First-principles data

At the PBE0-D3(BJ)/SMD//B3LYP-D4 with 12 explicit outer waters level, the aqueous equilibrium [Ga(OH)3(H2O)2] ⇌ [Ga(OH)4]⁻ + H2O + H⁺ (remark: the same calculation in ωB97M-V/SMD missed its lab check; the method's mean absolute error on like measurements is 2.2 log units) shows a pKa at 25 °C of 3.4.